First-principles data

At the r2SCAN level, an O atom (bonded to 3 In and 1 Zn at 2.14 to 2.17 Å) in amorphous In-Zn oxide (In:Zn = 2:1) (defect-free, quenched sample 3) (remark: such values missed their lab check; a learned potential made the glass) shows a NQCC C_Q for ¹⁷O of 2.84 MHz and an EFG tensor asymmetry of 0.40.